First-principles data

[r2SCAN+rVV10] TeS2 (space group C2): elastic constant C44 = 24.0 GPa, elastic constant C55 = 13.8 GPa, elastic constant C66 = 8.8 GPa, elastic constant C15 = 2.4 GPa, elastic constant C25 = -5.8 GPa, elastic constant C35 = 3.5 GPa
[DFT (r2SCAN)] Ti₂Co₆B (space group #225): elastic constant C11 = 345 GPa, elastic constant C12 = 171 GPa, elastic constant C44 = 123 GPa
[DFT (r2SCAN)] Y8Te (space group P-62m): elastic constant C11 = 76.1 GPa, elastic constant C12 = 30.6 GPa, elastic constant C13 = 26.4 GPa, elastic constant C33 = 82.0 GPa, elastic constant C44 = 34.7 GPa
[r2SCAN+U] triclinic iron vanadate (space group #2): elastic constant C24 = -1.8 GPa, elastic constant C25 = 2.0 GPa, elastic constant C26 = 6.4 GPa, elastic constant C34 = 8.1 GPa, elastic constant C35 = 1.1 GPa, elastic constant C36 = 5.1 GPa